Within hybrid DFT (HSE06), a nitrogen dangling bond with three Ga neighbours plus an added F atom, near the interface of SiO₂ grown on the polar faces of Al₀.₂₅Ga₀.₇₅N (at a depth of 1.1 Å in Al₀.₂₅Ga₀.₇₅N, measured from interface 2 between its N face (000-1) and SiO₂) (remark: one site in one model; shallow levels aren't counted; a lower structure may be missing; the passivant doesn't stay bonded at the defect; the defect moves or rebonds away from this site; a nearby site is lower; a lower state of another sort isn't counted) is found to have a thermodynamically stable charge state for E_F at the Al₀.₂₅Ga₀.₇₅N valence band maximum of 0.00 e and a q (E_F at Al₀.₂₅Ga₀.₇₅N CBM) of -2 e.
a complex of one nitrogen vacancy and 2 fluorine atoms near the interface of Si₃N₄ on the polar surfaces of Al₀.₂₅Ga₀.₇₅N (1.4 Å into Al₀.₂₅Ga₀.₇₅N from its metal-face (0001) plane, which forms interface 1 with Si₃N₄) was studied in DFT (r2SCAN) (remark: one site in one model; shallow levels aren't counted), where its thermodynamically stable charge state for E_F at the Al₀.₂₅Ga₀.₇₅N valence band maximum equals 1 e and its q (E_F at Al₀.₂₅Ga₀.₇₅N CBM) equals -1 e.